Relaxed structures from a DFT study of Cl on C's site next to interstitial O in SiC (P63mc); 4H polytype, on the C site with 4 Si at 1.88 to 1.90 Å

They can include metastable forms, forms that only their symmetry keeps from distorting, and reference structures, such as a clean host or a free molecule. Many lattices were held, and may come from another functional. Learned potentials proposed many of the starting structures, and made any amorphous part.

A supercell with the defect (79 C, 1 Cl, 1 O and 80 Si atoms, charge +3), relaxed in r2SCAN:
161
Lattice="-6.1558 10.6622 0 7.6948 -2.6655 -10.0772 -12.3116 -5.3311 0" pbc="T T T"
Si -6.152 -5.329 -10.075
Si -0.007 -5.338 -10.073
Si -7.689 -2.666 -10.073
Si -4.612 -2.675 -10.064
Si 1.539 -2.658 -10.068
Si 3.089 0.007 -10.074
Si -1.548 2.665 -10.073
Si 1.549 2.668 -10.074
C -3.063 -5.392 -8.25
C -6.147 -5.327 -8.185
C -7.683 -2.663 -8.183
C -1.499 -2.69 -8.245
C 1.563 -2.658 -8.182
C 4.629 -2.664 -8.196
C -9.238 0 -8.196
C -6.16 -0.004 -8.193
C -3.099 -0.002 -8.196
C 0.02 0.006 -8.213
C 3.088 0.006 -8.188
C -7.693 2.65 -8.199
C -10.772 2.657 -8.199
C -4.618 2.659 -8.189
C -1.54 2.661 -8.178
C 1.545 2.664 -8.188
C -6.152 5.321 -8.186
C -3.071 5.333 -8.19
C -0.002 5.328 -8.195
C -4.574 -2.689 -8.139
Si -1.536 -0.9 -7.949
Si -3.004 -3.649 -7.665
Si -4.614 -6.233 -7.572
Si 0.051 -3.57 -7.583
Si -7.706 -0.884 -7.562
Si 1.567 -0.889 -7.573
Si 4.632 -0.889 -7.563
Si -9.237 1.774 -7.565
Si -6.164 1.776 -7.563
Si -3.084 1.786 -7.571
Si 0.007 1.79 -7.575
Si 3.088 1.782 -7.561
Si -7.687 4.415 -7.574
Si -4.605 4.439 -7.57
Si -1.536 4.446 -7.559
Si 1.537 4.448 -7.566
Si -3.051 7.107 -7.559
Si 0.006 7.104 -7.563
Si -6.145 -3.554 -7.55
Si -4.648 -0.893 -7.547
C -2.749 -3.828 -5.813
C -7.668 -6.216 -5.668
C -9.244 -3.549 -5.664
C -10.787 -0.875 -5.671
C -7.745 -0.872 -5.662
Cl -1.517 -0.906 -5.671
C 1.585 -0.889 -5.667
C -12.306 1.768 -5.67
C -9.244 1.786 -5.667
C -6.191 1.835 -5.665
C -3.088 1.797 -5.667
C 0.008 1.796 -5.67
C -10.786 4.425 -5.671
C -7.676 4.425 -5.675
C -4.583 4.439 -5.674
C -1.535 4.435 -5.665
C -5.991 7.072 -5.684
C -3.026 7.11 -5.666
C -6.183 -3.534 -5.65
C -4.795 -0.733 -5.643
O -3.407 -2.608 -5.465
Si -9.17 -5.318 -5.035
Si -6.143 -5.323 -5.03
Si -10.753 -2.622 -5.037
Si -7.738 -2.646 -5.031
Si -9.267 0.018 -5.039
Si -6.296 0.105 -5.017
Si -13.818 2.667 -5.037
Si -10.785 2.652 -5.042
Si -7.718 2.678 -5.039
Si -4.649 2.7 -5.034
Si -1.539 2.681 -5.023
Si -9.239 5.21 -5.019
Si -6.111 5.267 -5.044
Si -3.053 5.336 -5.034
Si -0.007 5.334 -5.039
Si -4.523 7.991 -5.021
Si -1.357 -3.113 -4.912
Si -4.915 -2.443 -4.901
Si -3.434 0.194 -4.904
Si 0.313 0.171 -4.921
C -9.225 -5.331 -3.154
C -10.782 -2.666 -3.153
C -12.32 -0.003 -3.153
C -13.847 2.664 -3.15
C -10.784 2.665 -3.15
C -6.154 5.328 -3.156
C -7.713 -2.656 -3.145
C -4.692 -2.637 -3.086
C -9.251 0.007 -3.149
C -6.194 0.024 -3.131
C -3.099 0.003 -3.13
C 0.004 -0.003 -3.137
C -7.711 2.681 -3.148
C -4.622 2.668 -3.149
C -1.544 2.666 -3.15
C -12.318 5.334 -3.149
C -9.253 5.333 -3.14
C -3.075 5.33 -3.149
C -7.695 7.966 -3.146
C -4.601 7.994 -3.15
Si -10.741 -4.434 -2.497
Si -7.694 -4.436 -2.513
Si -12.316 -1.77 -2.515
Si -9.246 -1.772 -2.527
Si -3.111 -1.792 -2.525
Si -6.215 -1.747 -2.461
Si -13.847 0.888 -2.511
Si -10.79 0.889 -2.525
Si -7.723 0.909 -2.516
Si -4.664 0.911 -2.478
Si -1.542 0.908 -2.511
Si -15.374 3.553 -2.512
Si -12.319 3.556 -2.523
Si -9.255 3.55 -2.514
Si -6.162 3.554 -2.521
Si -3.08 3.56 -2.512
Si -10.799 6.222 -2.51
Si -7.701 6.172 -2.481
Si -4.606 6.214 -2.514
Si -6.132 8.866 -2.513
C -10.77 -4.464 -0.636
C -12.309 -1.782 -0.624
C -9.236 -1.792 -0.64
C -6.172 -1.765 -0.591
C -13.841 0.883 -0.612
C -10.775 0.885 -0.627
C -7.692 0.897 -0.632
C -4.617 0.892 -0.608
C -1.537 0.887 -0.631
C -15.388 3.549 -0.628
C -12.324 3.559 -0.63
C -9.241 3.554 -0.62
C -6.143 3.561 -0.631
C -3.073 3.554 -0.622
C -13.851 6.219 -0.623
C -10.776 6.222 -0.619
C -7.696 6.209 -0.609
C -4.612 6.218 -0.624
C -9.232 8.882 -0.639
C -6.159 8.877 -0.635
Si -9.225 -0.019 -0.071
Si -10.775 -2.694 -0.035
Si -3.072 -0.003 -0.002
Si -13.857 2.661 -0.002
Si -10.8 2.67 -0.045
Si -7.678 2.68 -0.05
Si -15.385 5.319 -0.004
Si -12.316 5.333 -0.002
Si -10.775 7.999 0
Si -7.697 7.994 -0.001
Si -4.614 7.993 -0.004
Si -6.157 10.652 -0.006
